crystal; system; functional; remark; result
reaction Ni(dmap)2* → Ni(CH3N(CH3)CHCH(CH3)O)(dmap)* + H* on Ni/Si-terminated NiSi(111) precovered with 7.8 Ni per nm²; 1.54 nm² cell, dmap: 1-dimethylamino-2-propoxide; rev-vdW-DF2; -; "r(C···H) of the scissile bond in the transition structure 1.72 Å; imaginary frequency of the transition state (magnitude, rigid slab) 460 cm-1; transition-state net Bader charge of the adsorbate -0.74 e; ZPE correction to the forward barrier -0.18 eV"
reaction Ir(CH2CHCHCH2)(Cp)* → Ir(CH2CHCCH2)(Cp)* + H* on Ir(111) precovered with 7.4 O per nm²; in-plane cell area 1.61 nm²; rev-vdW-DF2; -; "r(C···H) of the scissile bond in the transition structure 1.75 Å; imaginary frequency of the transition state (magnitude, rigid slab) 626 cm-1; transition-state net Bader charge of the adsorbate 0.33 e; ZPE correction to the forward barrier -0.15 eV"
reaction cyclo[CH2CH2CH2CH2CH]* → cyclo[CH2CH2CH2CHCH]* + H* on Mo/N-terminated β-Mo2N(001); -; rev-vdW-DF2; -; "r(C···H) of the scissile bond in the transition structure 1.57 Å; imaginary frequency of the transition state (magnitude, rigid slab) 910 cm-1; transition-state net Bader charge of the adsorbate -0.58 e; ZPE correction to the forward barrier -0.12 eV"
the reaction CH3OH* → CH2OH* + H* on Ru(0001) precovered with 5.9 Cl per nm²; 1.02 nm² cell; rev-vdW-DF2; -; "r(C···H) of the scissile bond in the transition structure 1.56 Å; imaginary frequency of the transition state (magnitude, rigid slab) 949 cm-1; transition-state net Bader charge of the adsorbate -0.07 e; ZPE correction to the forward barrier -0.18 eV"
reaction Ti(C6H6)2* → Ti(cyclo[CCHCHCHCHCH])(C6H6)* + H* on Si-terminated C54-TiSi2(111) precovered with 3.9 N(CH3)2 per nm²; in-plane cell area 1.82 nm²; rev-vdW-DF2; "the surface itself rearranges; the layer rearranges into a higher form than its reference, and a lower one may exist; the search may have missed a lower arrangement of the layer"; "r(C···H) of the scissile bond in the transition structure 1.48 Å; imaginary frequency of the transition state (magnitude, rigid slab) 880 cm-1; transition-state net Bader charge of the adsorbate -0.55 e; ZPE correction to the forward barrier -0.11 eV"
surface reaction Pt(CH₂CHCH₂)₂* + O* ⟶ Pt(CH₂CHCH₂)(CH₂CCH₂)* + OH* on the Pt(111) slab; -; rev-vdW-DF2; -; "r(C···H) of the scissile bond in the transition structure 1.31 Å; length of the forming H-O bond in the transition state 1.28 Å; imaginary frequency of the transition state (magnitude, rigid slab) 1199 cm-1; transition-state net Bader charge of the adsorbate -0.31 e; ZPE correction to the forward barrier -0.15 eV"
reaction Ru(acac)3* → Ru(CH3C(O)CC(CH3)O)(acac)2* + H* on Al-terminated RuAl(100) precovered with 11.2 H per nm²; 1.61 nm² cell, acac: acetylacetonate; rev-vdW-DF2; the barrier may be far too high, as the path may not begin at the reactant's lowest pose; "r(C···H) of the scissile bond in the transition structure 1.49 Å; imaginary frequency of the transition state (magnitude, rigid slab) 1065 cm-1; transition-state net Bader charge of the adsorbate -4.21 e; ZPE correction to the forward barrier -0.21 eV"
CH₃CH(CH₃)OH* decomposition to CH₃CH(CH₂)OH* and H* on the (110) face of molybdenum carrying 2.3 acetylacetonate groups per square nanometer; 1.75 nm² cell, acac: acetylacetonate; rev-vdW-DF2; the layer has a lower arrangement that the search missed; "r(C···H) of the scissile bond in the transition structure 1.48 Å; imaginary frequency of the transition state (magnitude, rigid slab) 1082 cm-1; transition-state net Bader charge of the adsorbate -0.40 e; ZPE correction to the forward barrier -0.18 eV"
surface reaction CH₃CHCHC* → CH₂CHCHC* + H* over θ-CuAl₂(101) (Al/Cu termination); -; rev-vdW-DF2; -; "r(C···H) of the scissile bond in the transition structure 1.57 Å; imaginary frequency of the transition state (magnitude, rigid slab) 998 cm-1; transition-state net Bader charge of the adsorbate -2.15 e; ZPE correction to the forward barrier -0.17 eV"
bond-breaking step that turns adsorbed CH₂N into adsorbed HCN plus hydrogen adatom on Co/Si-terminated CoSi₂(110); -; rev-vdW-DF2; -; "r(C···H) of the scissile bond in the transition structure 1.62 Å; imaginary frequency of the transition state (magnitude, rigid slab) 702 cm-1; transition-state net Bader charge of the adsorbate -1.03 e; ZPE correction to the forward barrier -0.16 eV"
reaction ZrCp2Cl2* → Zr(cyclo[CCHCHCHCH])CpCl2* + H* on Si-terminated ZrSi2(021) (axes c < a < b); -; rev-vdW-DF2; the barrier may be far too high, as the path may not begin at the reactant's lowest pose; "r(C···H) of the scissile bond in the transition structure 1.31 Å; imaginary frequency of the transition state (magnitude, rigid slab) 46 cm-1; transition-state net Bader charge of the adsorbate -0.98 e; ZPE correction to the forward barrier -0.19 eV"
decomposition of surface-bound CHCHCCHCCH to surface-bound CHCCHCCHC and hydrogen adatom on Rh(100); -; rev-vdW-DF2; -; "r(C···H) of the scissile bond in the transition structure 1.57 Å; imaginary frequency of the transition state (magnitude, rigid slab) 771 cm-1; transition-state net Bader charge of the adsorbate -0.83 e; ZPE correction to the forward barrier -0.13 eV"